Simulation summary

monoclinic hafnium oxide, complex of a nitrogen-for-oxygen substitution and an aluminum-for-hafnium substitution (NO–AlHf), charge +3, spin 1/2, on the O site with 3 Hf at a mean 2.08 Å, about C1 symmetry, nucleus: Hf with 6 O at 2.00 to 2.24 Å and 1 N at 2.84 Å, 2.84 Å from the atom with the most spin
functional: r²SCAN on HSE06 geometries
remark: the isotropic part lacks core polarization
¹⁷⁷Hf isotropic hyperfine parameter a_iso: -1.52 MHz
¹⁷⁷Hf dipolar HFC A_dip (A∥ = A_iso + 2A_dip): 1.75 MHz

surface-hydroxylated (0001) α-Al2O3 (areal density of bridging OH = 15.3 nm⁻²), C atom (in a molecule with no bond to the surface; bonded to 3 F and C; one of 2 alike) of intact adsorbed hexafluoroacetylacetone (enol), 0.73 nm⁻² coverage
functional: r²SCAN on r²SCAN+rVV10 geometries
remark: at best metastable, as a reacted form is lower
ground-state Bader charge of C: 1.87 e
spread of initial-state C 1s binding-energy shifts over like sites (maximum minus minimum): 0.31 eV

low-density amorphous InGaZnO4 (4.75 g/cm³), O atom (neighbours Zn at 1.94 Å (which has 4 O), In at 2.04 Å (5 O), In at 2.20 Å (3 O); 3.68 Å from the defect) at an O vacancy holding one H (charge -1; as H on metal; the missing O was bonded to 2 In and 1 Ga; nearest metals Ga at 1.7 Å, In at 1.9 Å, Ga at 3.3 Å, Zn at 3.6 Å and In at 3.7 Å)
functional: r2SCAN
remark: not checked against measurements; a learned potential made the glass; it may ionize in a larger cell; metals trap two of the electrons, and in HSE06 such forms are almost never as stable as charge +1; without the cell's charged background, about 0.2 eV higher per unit of positive charge; with the core hole its sign may differ
initial-state O 1s core-level shift (CLS) from the mean O binding energy in the defect-free film: -0.86 eV
initial-state O 1s core-level shift (CLS) from the same atom's binding energy in the pristine structure: -0.75 eV

*Al(C2H5)2 + *RuCl4 → *Al(C2H5)2Cl + *RuCl3 on Al-terminated RuAl(100)
functional: optB88-vdW//rev-vdW-DF2
remark: the same calculation in rev-vdW-DF2 missed its lab check
ΔE‡ from the separately adsorbed reactants: 0.08 eV

amorphous Al2O3 on amorphous SiO2, O atom (bonded to 2 Si at 1.60 to 1.61 Å with an angle of 141°; 6.3 Å into the amorphous SiO2 from the interface) in a stack
functional: r²SCAN ΔSCF on HSE06 geometries
remark: atoms' shifts narrowly missed their lab check; one small model of the interface; includes this model's interface dipole
O 1s CLS vs. mean BE inside a-Al2O3: 0.79 eV

the product complex of the gas-phase reaction HfCp2Cl2 + Si(OH)(NH2)3 → Hf(OSi(NH2)3)CpCl2 + CpH, singlet; second reactant: a molecular model of a silanol on nitride; surface modeled: silicon nitride
functional: PBE0-D3(BJ)//ωB97X-D3(BJ)
remark: not checked against measurements
enthalpy relative to the separated reactants at 298 K: -49.5 kJ/mol

an isolated pair of neutral F and Ti atoms, lowest electronic state found, relative to the separate atoms
functional: scalar-relativistic ωB97M-V
remark: not checked against measurements
interaction energy ΔE_int at 0.125 Å: 9890.1 eV
interaction energy ΔE_int at 0.15 Å: 7225.2 eV
interaction energy ΔE_int at 0.2 Å: 4167.5 eV
interaction energy ΔE_int at 0.25 Å: 2593.6 eV
interaction energy ΔE_int at 0.3 Å: 1723.4 eV
interaction energy ΔE_int at 0.35 Å: 1210.8 eV

fluorinated β-Ga2O3(010), with 11.6 F per nm², reaction Ga* + 3 F* + 2 NH3(g) → Ga vacancy + GaF3(NH3)2(g) at a top Ga atom (originally bonded to 3 F and 2 O), 1.37 nm² cell
functional: r²SCAN+rVV10
remark: not checked against measurements; the surface is metastable, as it has a lower form
total reaction energy per atom removed: 2.22 eV

clean Ru(0001), reaction [C5H9O2]* + HfCl4 → Cl* + [C5H9O2]HfCl3* at a full inhibitor layer of pivalic acid (bound by tBuCOOH → C5H9O2* + ½ H2; 3.8 per nm²), less one molecule per cell,, 10 Pa gas pressure, 1.57 nm² cell
functional: transition-state theory on rev-vdW-DF2//r²SCAN+rVV10
remark: not checked against measurements; an upper limit; with estimated vibrations
log10 of the reaction probability per impingement at T = 250 °C: 0.0

perovskite CaTiO3 with 7 Sn for Ti in 8 formula units, one quasi-random cell, stress-free, space group P-1
functional: r²SCAN+rVV10
remark: not checked against measurements
effective coordination number (ECN) of tin: 6
maximum displacement of tin atoms from their ideal sites: 0.00 Å
average length of the bonds to titanium: 1.979 Å
length of the shortest bond to any titanium atom: 1.976 Å
effective coordination number (ECN) of titanium: 6
maximum displacement of titanium atoms from their ideal sites: 0.00 Å

gaseous C6H7N2 (SMILES [NH]c1ccc(N)cc1)
functional: ωB97M-V//ωB97X-D3(BJ)
remark: not checked against measurements
adiabatic ionization energy: 6.62 eV

amorphous In-Zn oxide (In:Zn = 1:3), O atom (bonded to 4 Zn; 3.89 Å from the defect) at an O vacancy (charge 0; the missing O was bonded to 2 In and 2 Zn; nearest metals In at 1.7 Å, Zn at 2.3 Å, In at 2.5 Å, Zn at 2.6 Å and Zn at 3.1 Å)
functional: LAK on r²SCAN geometries
remark: such values missed their lab check; a learned potential made the glass; it may ionize in a larger cell; includes a lasting rearrangement of the glass; the sign means little, as η is near 1
¹⁷O quadrupole coupling C_Q (eQV_zz/h): 1.75 MHz